First-principles data

Compound  Case  Method  Calculated min. direct gap [eV]
Ga2TeSe  isolated sheet  DFT (PBEsol)  1.223